formula & system & functional & remark & result \\
\hline
clean NiAl(110) & N atom (bonded to 2 C and Ti; one of 2 alike) of intact adsorbed Ti(NMe2)4, coverage 1.08 per nm² & r2SCAN+rVV10 & - & bond length N-C 1.45 Å; bond length N-Ti 1.90 Å; height above the adsorbate-free surface's top heavy atom 3.8 Å \\
gas-phase dissociation SiH3(NEt2) → SiH3 + NEt2 & - & r2SCAN-D4//ωB97X-D3(BJ) & not checked against measurements & bond dissociation energy at 0 K 3.38 eV \\
clean Si(111)-2×2 with adatoms & gain peak (mostly the symmetric Si-H stretch of SiH2 bonded to two Si) in the infrared difference spectrum (after less before, reacting groups only, field normal to the surface, 20 cm-1 line width) of the step Si2H6(g) → Si2H5* + H* (at an adatom and the nearest rest atom (bare Si and bare Si)), 1.5 nm² cell & r2SCAN+rVV10 & the product may have lower forms & harmonic wavenumber 2168 cm-1 \\
h-BN-like Al$_{0.75}$Sc$_{0.25}$N with 8.33% La substitution on the cation sublattice, layers constrained to be planar & clamped to the wurtzite phase's (0001) plane at +1% biaxial strain, one quasi-random Al32Sc12La4N48 cell & DFT-PBEsol & not checked against measurements & lattice constant a 3.330 Å; lattice constant c 4.594 Å \\
gaseous OsMe2 & name: dimethylosmium & ωB97M-V//ωB97X-D3(BJ) & - & change in the cation's energy on relaxing from the neutral's geometry -0.07 eV; change in the anion's energy on relaxing from the neutral's geometry -0.44 eV \\
amorphous InGaZnO$_4$ with a low mass density of 4.75 g cm⁻³ & In atom (bonded to 5 O at 2.06 to 2.23 Å), defect-free, quenched sample 2 & LAK on r2SCAN geometries & such values missed their lab check, which had only other elements; a learned potential made the glass & quadrupole coupling C_Q of ¹¹⁵In -160 MHz \\
rhombohedral YOF & Mg$_\text{i}$ defect & DFT-r2SCAN & this charge state isn't settled & distance from the Mg atom to its nearest neighbour, O (charge 0) 2.08 Å \\
Σ3 (112)[1-10] symmetric tilt grain boundary in CsCl-type RhAl & - & RPBE & not checked against measurements & grain boundary energy 0.536 J/m² \\